An In atom (bonded to 6 O at 2.10 to 2.44 Å) in amorphous indium-gallium oxide (3:1 In:Ga) (pristine structure from quench run 8) was studied in DFT (r2SCAN) (remark: such values missed their lab check, which had only other elements; a learned potential made the glass), where its ¹¹⁵In quadrupolar coupling constant C_Q equals 285 MHz and its asymmetry parameter of the nuclear quadrupole interaction equals 0.62.
Within LAK on r2SCAN geometries, an In atom (bonded to 6 O; 3.70 Å from the defect) at an O vacancy (charge +2; the missing O was bonded to 3 In; nearest metals In at 2.3 Å, In at 2.3 Å, In at 2.4 Å, Zn at 3.1 Å and In at 3.6 Å) in amorphous indium-zinc oxide (2:1 In:Zn) (remark: such values missed their lab check, which had only other elements; a learned potential made the glass) is found to have a ¹¹⁵In quadrupolar coupling constant C_Q of 110 MHz.
Within DFT (r2SCAN), an In atom (bonded to 6 O; 3.40 Å from the defect) at an O vacancy with one H 3.5 Å away (charge -1; as H on metal; the missing O was bonded to 1 Ga and 3 Zn; the metals nearest to the vacant site are Zn at 1.5 Å, Ga at 1.7 Å, Zn at 2.0 Å, In at 3.3 Å and Ga at 3.5 Å) in amorphous 3:2:1 indium-gallium-zinc oxide (remark: such values missed their lab check, which had only other elements; a learned potential made the glass; metals trap two of the electrons, and in HSE06 such forms are almost never as stable as charge +1) is found to have a ¹¹⁵In quadrupolar coupling constant C_Q of 240 MHz and an asymmetry parameter of the nuclear quadrupole interaction of 0.36.
An In atom (bonded to 6 O; 3.52 Å from the defect) at an O vacancy holding two H (charge 0; as two H on metals; the missing O was bonded to 2 In and 2 Ga; nearest metals Ga at 2.0 Å, Ga at 2.0 Å, In at 2.6 Å, In at 2.6 Å and Ga at 3.5 Å) in amorphous indium-gallium oxide (2:1 In:Ga) was studied in DFT (r2SCAN) (remark: such values missed their lab check, which had only other elements; a learned potential made the glass), where its ¹¹⁵In quadrupolar coupling constant C_Q equals -251 MHz and its asymmetry parameter of the nuclear quadrupole interaction equals 0.61.
An In atom (bonded to 6 O; 3.37 Å from the defect) at an O vacancy holding one H (charge +1; as H on metal; the missing O was bonded to 4 In; nearest metals In at 2.1 Å, In at 2.1 Å, In at 2.5 Å, In at 2.9 Å and Zn at 3.7 Å) in amorphous 10:1:1 indium-gallium-zinc oxide was studied in DFT (r2SCAN) (remark: such values missed their lab check, which had only other elements; a learned potential made the glass), where its ¹¹⁵In quadrupolar coupling constant C_Q equals -204 MHz and its asymmetry parameter of the nuclear quadrupole interaction equals 0.72.
Within HSE06 on r2SCAN geometries, an In atom (bonded to 5 O at 2.09 to 2.28 Å) in amorphous indium-zinc oxide (5:1 In:Zn) (pristine structure from quench run 3) (remark: such values missed their lab check, which had only other elements; a learned potential made the glass) is found to have a ¹¹⁵In quadrupolar coupling constant C_Q of 342 MHz.
Within DFT (r2SCAN), an In atom (with a share of the trapped electrons; neighbours O at 2.13, 2.15, 2.18 and 2.20 Å; nearest metal In at 2.77 Å; 2.04 Å from the defect) at an O vacancy with one H 2.6 Å away (charge -1; as H on metal; the missing O was bonded to 3 In; the metals nearest to the vacant site are In at 1.5 Å, In at 2.0 Å, In at 2.3 Å, Ga at 3.1 Å and Zn at 3.2 Å) in amorphous In-Ga-Zn oxide (In:Ga:Zn = 2:3:1) (remark: such values missed their lab check, which had only other elements; a learned potential made the glass; metals trap two of the electrons, and in HSE06 such forms are almost never as stable as charge +1) is found to have a ¹¹⁵In quadrupolar coupling constant C_Q of 175 MHz and an asymmetry parameter of the nuclear quadrupole interaction of 0.31.
Within HSE06 on r2SCAN geometries, an In atom (bonded to 6 O; 3.50 Å from the defect) at an O vacancy with one H 2.2 Å away (charge -1; as H on metal; the missing O was bonded to 4 In; the metals nearest to the vacant site are In at 1.8 Å, In at 2.0 Å, In at 2.4 Å, In at 2.6 Å and In at 3.7 Å) in amorphous 3:1:1 indium-gallium-zinc oxide (remark: such values missed their lab check, which had only other elements; a learned potential made the glass; it may ionize in a larger cell; metals trap two of the electrons, and in HSE06 such forms are almost never as stable as charge +1) is found to have a ¹¹⁵In quadrupolar coupling constant C_Q of 319 MHz.
Within DFT (r2SCAN), an In atom (bonded to 6 O at 2.05 to 2.49 Å) in amorphous indium-gallium oxide (1:2 In:Ga) (pristine structure from quench run 6) (remark: such values missed their lab check, which had only other elements; a learned potential made the glass) is found to have a ¹¹⁵In quadrupolar coupling constant C_Q of -153 MHz and an asymmetry parameter of the nuclear quadrupole interaction of 0.76.